We ran r2SCAN+D3(BJ) on the point defect H_O in tetragonal silver metaborate (No. 122) (1 in 16) and found that its ΔE_sub is 4.15 eV.